Simulation summary

compound, space group, theory, ε_2^inter(0.5 eV), ε_2^inter(0.75 eV), ε_2^inter(1 eV), ε_2^inter(1.25 eV), ε_2^inter(1.5 eV), ε_2^inter(2 eV)
ZrTi3, Cmcm, r²SCAN, 46, 56, 47, 41, 33, 32